| formula | space group | method | mixing energy relative to Mg<sub>2</sub>Si<sub>2</sub>PAs<sub>3</sub> and Mg<sub>2</sub>Ge<sub>2</sub>PAs<sub>3</sub> in the C2 structure [meV/atom] |
|---|---|---|---|
| triclinic Mg<sub>2</sub>SiGePAs<sub>3</sub> | P1 | PBEsol | -0.488 |